Calculated properties

Within r2SCAN+rVV10, the reaction Zr-O + HBr → Zr-Br + H-O of one molecule with one Zr-O bond in non-crystalline ZrO2 (for one 1.94 Å Zr–O bond chosen for its low-energy transition state, attacked Zr coordinated by 6 O, leaving O by 2 Zr, Zr–O–Zr angle 150°) (remark: this method missed its lab check on reaction energies; a learned potential made the glass; other bonds change too; the search is unsure in glasses with a metal; the molecule falls apart with no barrier; the attacked bond doesn't fully break) is found to have a reaction energy ΔE referenced to the isolated molecule and the bare glass, negative if favorable of -0.41 eV.
gaseous WHCp2(SH) was studied in ωB97X-D3(BJ), where its electric dipole magnitude equals 4.16 D.
an O vacancy with added H near the interface of Al2O3 on GaN(0001) (1.1 Å into the amorphous Al2O3 from interface 2, the N face, (000-1), of GaN against Al2O3) was studied in HSE06 (remark: one site in one model; the passivant doesn't stay bonded at the defect; its depth differs with its charge; this method missed its lab check), where its A_iso(69Ga) of the atom with the highest spin population, q = 0 equals 2134.8 MHz.
the reactant complex of the gas-phase protolysis Cu(iPr-amd) + (CH3)3CNH2 → Cu((CH3)3CNH) + HiPr-amd (singlet; HiPr-amd: N,N'-diisopropylacetamidine, iPr-amd: N,N'-diisopropylacetamidinate) was studied in ωB97X-D3(BJ), where its S − ΣS(free reactants) at 298 K, 1 bar equals -190.5 J/(mol K) and its Hirshfeld fragment charge (first reactant) equals -0.18 e.
a SrRuO3/t-PbTiO3 (P4mm)/SrRuO3 (001) junction with SrO-terminated electrodes at zero bias (short circuit) (17 cation planes thick, ending in TiO2, cubic perovskite SrRuO3 strained to fit the film, abrupt single-domain model, with Nb in place of all the outermost cations at its top interface, polarized away from the top interface, reached by spontaneous reversal from the opposite polarity) was studied in r2SCAN+rVV10 (remark: the same calculation in HSE06 missed its lab check; sensitive to the k-mesh; carriers spilled into the film in r2SCAN+rVV10, so barriers and fields reflect a pinned band edge, not the interface; electrons in the film probably pin an interface's barrier), where its Φn (P pointing away from the interface) equals 0.30 eV, its φBn at the interface where P points from the film into the electrode equals -0.31 eV, its hole Schottky barrier height with polarization pointing away from the interface equals 1.70 eV and its p-type Schottky barrier with polarisation pointing towards the interface equals 2.32 eV.
Within rev-vdW-DF2, hydrogen adatom on C6H6-precovered molybdenum (321) (1.2 × 10¹⁴ C6H6 per cm²) (1.67 nm² surface supercell) is found to have a smallest bond length between H of the adsorbate and Mo of the surface of 1.90 angstrom.
Within r2SCAN+rVV10, a loss peak (mostly the O-H stretch of weakly hydrogen-bonded OH bonded to Si; the higher in wavenumber of 2 such) in the infrared difference spectrum (after less before, reacting groups only, field normal to the surface, 20 cm-1 line width) of the step O-H* + Mo(NMe2)4 → O-Mo(NMe2)3* + HNMe2 on α-cristobalite SiO2(101) with a single-silanol density of 4.9 nm⁻² (1.6 nm² supercell) (remark: not checked against measurements; the product may have lower forms) is found to have an IR int. loss (normalized per cell, height-matched single line) of 7.8 km/mol.
Within HSE06+D3(BJ)//r2SCAN+rVV10, a Fe monomer on bare GaAs(110) (prior to any reaction with the substrate) (remark: the same calculation in r2SCAN+rVV10 missed its lab check) is found to have a −E_ads, relative to the free atom (positive for stable adsorption) of 1.96 eV.
An O atom (neighbours In at 2.10 Å (which has 6 O), Ga at 2.13 Å (5 O), In at 2.17 Å (6 O), In at 2.18 Å (5 O)) in a-In–Ga–Zn–O with cation ratio In:Ga:Zn = 3:2:1 (no defects, quench #3, broadening = 1 eV, energy calibrated to expt. ZnO peak) was studied in LAK with a full core hole on r2SCAN geometries (remark: not checked against measurements; a learned potential made the glass), where its oxygen K-edge photoabsorption cross section at peak 1 of 3 equals 1.10 Mb, its absolute height of the 2nd of 3 peaks in the oxygen K-edge absorption spectrum equals 0.86 Mb and its O K-edge NEXAFS cross section at the 3rd of 3 maxima equals 0.77 Mb.
An added Ta atom in Al3Ta (I4/mmm, No. 139) (on the Al sublattice, displacing the host Al, D0_22 type) was studied in r2SCAN + defect scattering theory (remark: not checked against measurements; only the initial slope, as a whole at.% may add far less; may not be converged with the cell's size; a host atom left its site as it relaxed; spin-orbit coupling would change it), where its isotropic average of the dilute-limit defect resistivity per at.% equals 183 μΩ cm per at.%, its dρ_0,a/dc (c → 0) equals 204 μΩ cm per at.% and its residual resistivity increase per at.% of defects along [001], dilute limit equals 143 μΩ cm per at.%.
Within HSE06 on r2SCAN geometries, the recoil ejection of H from the surface of Si(110), with one H on each top Si atom (kick 25° from the outward normal at a random open azimuth to the H atom, which has 1 H-Si bond to the surface and is outermost, 1.25 nm² cell at 0 K) (remark: the same calculation in r2SCAN missed its lab check on differences between elements' cohesive energies) is found to have a frozen-geometry removal energy E_rem of neutral H of 3.48 eV.
Within HSE06, As on Ga's site with added H near the interface of Al2O3 on As-terminated In0.5Ga0.5As(001) (5.5 Å into the In0.5Ga0.5As from interface 1, the upper As-terminated (001) face of In0.5Ga0.5As against Al2O3) (remark: one site in one model; not checked against measurements) is found to have an energy gain on capture of a free H atom (positive if bound) without change of the charge state 0 of 1.63 eV.